First-principles data

| Formula | Space group | Theory | Result |
|---|---|---|---|
| triclinic Cl8Hg2KRu | No. 2 | r2SCAN+rVV10 | abs(C_Q) for Ru 198 MHz; max. NQR freq. (Ru) 59.3 MHz |
| tetragonal Ca2Sr | No. 139 | DFT (r2SCAN) | abs(C_Q) for Ca 0.099 MHz; max. NQR freq. (Ca) 0.021 MHz |